DFT results

amorphous oxide of In and Ga in the atomic ratio 1:5, O atom (bonded to 1 In and 2 Ga; 2.72 Å from the defect) at an O vacancy (charge 0; the missing O was bonded to 1 In and 3 Ga; nearest metals Ga at 1.3 Å, In at 2.2 Å, Ga at 2.4 Å, Ga at 3.0 Å and In at 3.5 Å) by HSE06 on r2SCAN geometries (remark: such values missed their lab check; a learned potential made the glass) → ¹⁷O quadrupolar coupling constant C_Q 4.00 MHz
low-density non-crystalline InGaZnO₄ (mass density 5.24 g/cm³), O atom (bonded to 1 In, 1 Ga and 1 Zn; to 1 In, 1 Ga and 2 Zn without the defect; 3.94 Å from the defect) at an O vacancy holding one H (charge -1; as H on metal; the missing O was bonded to 2 In and 1 Ga; nearest metals Ga at 1.8 Å, In at 2.2 Å, In at 2.5 Å, Ga at 3.2 Å and In at 3.5 Å) by DFT (r2SCAN) (remark: such values missed their lab check; a learned potential made the glass; metals trap two of the electrons, and in HSE06 such forms are almost never as stable as charge +1; includes a lasting rearrangement of the glass) → ¹⁷O quadrupolar coupling constant C_Q 3.90 MHz, asymmetry parameter of the nuclear quadrupole interaction 0.52
amorphous 10:1:1 indium-gallium-zinc oxide, O atom (bonded to 2 In and 1 Ga at 1.81 to 2.20 Å), defect-free, quenched sample 4 by DFT (r2SCAN) (remark: such values missed their lab check; a learned potential made the glass) → ¹⁷O quadrupolar coupling constant C_Q 4.51 MHz, asymmetry parameter of the nuclear quadrupole interaction 0.44
amorphous oxide of In and Zn in the atomic ratio 1:3, O atom (bonded to 2 In and 2 Zn at 1.89 to 2.26 Å), defect-free, quenched sample 3 by LAK on r2SCAN geometries (remark: such values missed their lab check; a learned potential made the glass) → ¹⁷O quadrupolar coupling constant C_Q 2.05 MHz
amorphous oxide of Ga and Zn in the atomic ratio 2:1, O atom (bonded to 2 Ga and 1 Zn; 1.71 Å from the defect) at interstitial H (charge -1; as a hydroxyl; nearest metals Zn at 2.4 Å, Zn at 2.5 Å, Zn at 2.6 Å, Zn at 2.8 Å and Ga at 2.8 Å) by LAK on r2SCAN geometries (remark: such values missed their lab check; a learned potential made the glass; metals trap two of the electrons, and in HSE06 such forms are almost never as stable as charge +1; includes a lasting rearrangement of the glass) → ¹⁷O quadrupolar coupling constant C_Q 4.01 MHz
amorphous oxide of In and Zn in the atomic ratio 1:5, O atom (bonded to 1 In and 2 Zn; 3.67 Å from the defect) at interstitial H (charge -1; as a hydroxyl; nearest metals Zn at 2.4 Å, Zn at 2.5 Å, In at 2.6 Å, Zn at 2.7 Å and In at 2.9 Å) by DFT (r2SCAN) (remark: such values missed their lab check; a learned potential made the glass; it may ionize in a larger cell; metals trap two of the electrons, and in HSE06 such forms are almost never as stable as charge +1) → ¹⁷O quadrupolar coupling constant C_Q 3.78 MHz, asymmetry parameter of the nuclear quadrupole interaction 0.73
amorphous 4:2:3 indium-gallium-zinc oxide, O atom (bonded to 3 In at 2.08 to 2.09 Å), defect-free, quenched sample 5 by LAK on r2SCAN geometries (remark: such values missed their lab check; a learned potential made the glass) → ¹⁷O quadrupolar coupling constant C_Q 4.59 MHz
amorphous 2:1:1 indium-gallium-zinc oxide, O atom (bonded to 2 In, 1 Ga and 1 Zn; 2.66 Å from the defect) at an O vacancy (charge 0; the missing O was bonded to 1 In and 2 Ga; nearest metals Ga at 1.6 Å, Ga at 1.6 Å, In at 2.1 Å, Zn at 3.2 Å and In at 3.2 Å) by LAK on r2SCAN geometries (remark: such values missed their lab check; a learned potential made the glass) → ¹⁷O quadrupolar coupling constant C_Q -1.91 MHz
amorphous 1:1:2 indium-gallium-zinc oxide, O atom (bonded to 1 In, 1 Ga and 1 Zn; 3.65 Å from the defect) at interstitial H (charge -1; as H on metal; nearest metals In at 1.8 Å, In at 2.0 Å, In at 2.9 Å, Zn at 3.0 Å and Zn at 3.0 Å) by LAK on r2SCAN geometries (remark: such values missed their lab check; a learned potential made the glass; usually not the lowest form at this charge; includes a lasting rearrangement of the glass) → ¹⁷O quadrupolar coupling constant C_Q 4.20 MHz
a-Ga₂O₃, O atom (bonded to 3 Ga; 3.43 Å from the defect) at an O vacancy (charge +2; the missing O was bonded to 3 Ga; nearest metals Ga at 2.4 Å, Ga at 2.4 Å, Ga at 3.0 Å, Ga at 3.2 Å and Ga at 3.5 Å) by LAK on r2SCAN geometries (remark: such values missed their lab check; a learned potential made the glass; includes a lasting rearrangement of the glass) → ¹⁷O quadrupolar coupling constant C_Q 5.76 MHz
amorphous 3:1:2 indium-gallium-zinc oxide, O atom (bonded to 2 In and 2 Zn at 2.02 to 2.39 Å), defect-free, quenched sample 5 by r2SCAN with semicore states (remark: such values missed their lab check; a learned potential made the glass) → ¹⁷O quadrupolar coupling constant C_Q 4.35 MHz
amorphous 2:2:1 indium-gallium-zinc oxide, O atom (bonded to 2 In and 2 Zn; 3.12 Å from the defect) at interstitial H (charge -1; as H on metal; nearest metals In at 1.8 Å, Ga at 1.9 Å, Zn at 3.3 Å, In at 3.4 Å and In at 3.4 Å) by LAK on r2SCAN geometries (remark: such values missed their lab check; a learned potential made the glass; usually not the lowest form at this charge; includes a lasting rearrangement of the glass) → ¹⁷O quadrupolar coupling constant C_Q 2.15 MHz
amorphous 1:3:2 indium-gallium-zinc oxide, O atom (bonded to 1 In, 1 Ga and 2 Zn; to 1 In, 1 Ga and 1 Zn without the defect; 3.08 Å from the defect) at an O vacancy (charge 0; the missing O was bonded to 1 In and 2 Ga; nearest metals Ga at 1.5 Å, Ga at 1.6 Å, In at 2.7 Å, Zn at 3.3 Å and In at 3.5 Å) by DFT (r2SCAN) (remark: such values missed their lab check; a learned potential made the glass) → ¹⁷O quadrupolar coupling constant C_Q -2.92 MHz, asymmetry parameter of the nuclear quadrupole interaction 0.47
a-In₂O₃, O atom (bonded to 4 In at 2.08 to 2.56 Å), defect-free, quenched sample 1 by DFT (r2SCAN) (remark: such values missed their lab check; a learned potential made the glass) → ¹⁷O quadrupolar coupling constant C_Q 2.98 MHz, asymmetry parameter of the nuclear quadrupole interaction 0.79
amorphous 3:2:1 indium-gallium-zinc oxide, O atom (bonded to 2 In and 1 Zn; 3.25 Å from the defect) at an O vacancy (charge 0; the missing O was bonded to 2 In and 2 Ga; nearest metals In at 2.1 Å, In at 2.1 Å, Ga at 2.1 Å, Ga at 2.4 Å and In at 3.5 Å) by DFT (r2SCAN) (remark: such values missed their lab check; a learned potential made the glass) → ¹⁷O quadrupolar coupling constant C_Q 4.16 MHz, asymmetry parameter of the nuclear quadrupole interaction 0.40
amorphous 1:2:1 indium-gallium-zinc oxide, O atom (bonded to 1 In and 2 Ga at 1.85 to 2.09 Å), defect-free, quenched sample 4 by HSE06 on r2SCAN geometries (remark: such values missed their lab check; a learned potential made the glass) → ¹⁷O quadrupolar coupling constant C_Q 6.28 MHz
amorphous 2:1:2 indium-gallium-zinc oxide, O atom (bonded to 1 In, 1 Ga and 2 Zn; 3.79 Å from the defect) at interstitial H (charge -1; as a hydroxyl; nearest metals Zn at 2.4 Å, Ga at 2.5 Å, Ga at 2.6 Å, In at 2.8 Å and Ga at 2.8 Å) by HSE06 on r2SCAN geometries (remark: such values missed their lab check; a learned potential made the glass; the structure isn't a minimum in HSE06; it may ionize in a larger cell; metals trap two of the electrons, and in HSE06 such forms are almost never as stable as charge +1; includes a lasting rearrangement of the glass; the sign means little, as η is near 1) → ¹⁷O quadrupolar coupling constant C_Q 2.29 MHz
amorphous In-Ga-Zn oxide (In:Ga:Zn = 4:1:1), O atom (bonded to 3 In and 1 Ga; 2.83 Å from the defect) at an O vacancy (charge +2; the missing O was bonded to 3 In and 1 Zn; nearest metals In at 2.4 Å, In at 2.4 Å, In at 2.5 Å, Zn at 2.5 Å and Zn at 3.2 Å) by LAK on r2SCAN geometries (remark: such values missed their lab check; a learned potential made the glass) → ¹⁷O quadrupolar coupling constant C_Q -2.62 MHz
amorphous 2:1:3 indium-gallium-zinc oxide, O atom (bonded to 3 In and 1 Zn at 2.01 to 2.37 Å), defect-free, quenched sample 2 by r2SCAN with semicore states (remark: such values missed their lab check; a learned potential made the glass) → ¹⁷O quadrupolar coupling constant C_Q 2.37 MHz
amorphous 1:3:6 indium-gallium-zinc oxide, O atom (bonded to 4 Zn; 3.78 Å from the defect) at interstitial H (charge +1; as a hydroxyl; nearest metals Zn at 2.4 Å, Zn at 2.5 Å, Zn at 2.7 Å, Ga at 2.9 Å and In at 2.9 Å) by LAK on r2SCAN geometries (remark: such values missed their lab check; a learned potential made the glass) → ¹⁷O quadrupolar coupling constant C_Q 1.59 MHz
amorphous oxide of In and Zn in the atomic ratio 1:2, O atom (bonded to 3 In and 2 Zn; 3.43 Å from the defect) at an O vacancy (charge 0; the missing O was bonded to 2 In and 2 Zn; nearest metals In at 1.5 Å, Zn at 1.9 Å, In at 2.6 Å, Zn at 3.0 Å and Zn at 3.0 Å) by HSE06 on r2SCAN geometries (remark: such values missed their lab check; a learned potential made the glass) → ¹⁷O quadrupolar coupling constant C_Q -1.53 MHz
amorphous In-Ga-Zn oxide (In:Ga:Zn = 1:1:4), O atom (bonded to 2 In and 2 Zn at 1.96 to 2.20 Å), defect-free, quenched sample 3 by LAK on r2SCAN geometries (remark: such values missed their lab check; a learned potential made the glass) → ¹⁷O quadrupolar coupling constant C_Q -2.45 MHz
amorphous oxide of Ga and Zn in the atomic ratio 5:1, O atom (bonded to 3 Ga; 3.04 Å from the defect) at an O vacancy holding one H (charge -1; as H on metal; the missing O was bonded to 3 Ga; nearest metals Ga at 1.5 Å, Ga at 1.7 Å, Ga at 2.1 Å, Ga at 3.2 Å and Ga at 3.4 Å) by DFT (r2SCAN) (remark: such values missed their lab check; a learned potential made the glass; metals trap two of the electrons, and in HSE06 such forms are almost never as stable as charge +1) → ¹⁷O quadrupolar coupling constant C_Q 4.65 MHz, asymmetry parameter of the nuclear quadrupole interaction 0.59
amorphous In-Ga-Zn oxide (In:Ga:Zn = 5:1:6), O atom (bonded to 1 In, 1 Ga and 2 Zn; 2.87 Å from the defect) at interstitial H (charge -1; as H on metal; nearest metals Zn at 1.6 Å, In at 2.0 Å, Zn at 3.0 Å, Ga at 3.1 Å and Zn at 3.2 Å) by DFT (r2SCAN) (remark: such values missed their lab check; a learned potential made the glass; usually not the lowest form at this charge) → ¹⁷O quadrupolar coupling constant C_Q 2.83 MHz, asymmetry parameter of the nuclear quadrupole interaction 0.47
amorphous oxide of In and Zn in the atomic ratio 1:1, O atom (bonded to 3 In and 2 Zn at 1.98 to 2.57 Å), defect-free, quenched sample 3 by LAK on r2SCAN geometries (remark: such values missed their lab check; a learned potential made the glass) → ¹⁷O quadrupolar coupling constant C_Q -3.00 MHz
amorphous In-Ga-Zn oxide (In:Ga:Zn = 3:1:1), O atom (bonded to 4 In; 2.49 Å from the defect) at an O vacancy (charge +2; the missing O was bonded to 4 In; nearest metals In at 2.3 Å, In at 2.4 Å, In at 2.5 Å, In at 2.6 Å and In at 3.6 Å) by DFT (r2SCAN) (remark: such values missed their lab check; a learned potential made the glass) → ¹⁷O quadrupolar coupling constant C_Q -1.45 MHz, asymmetry parameter of the nuclear quadrupole interaction 0.71
amorphous oxide of In and Ga in the atomic ratio 3:1, O atom (bonded to 3 In; 3.10 Å from the defect) at an O vacancy holding two H (charge +2; as one H on metal and a hydroxyl; the missing O was bonded to 2 In and 2 Ga; nearest metals Ga at 2.0 Å, In at 2.2 Å, Ga at 2.2 Å, In at 2.7 Å and Ga at 3.4 Å) by HSE06 on r2SCAN geometries (remark: such values missed their lab check; a learned potential made the glass) → ¹⁷O quadrupolar coupling constant C_Q -3.46 MHz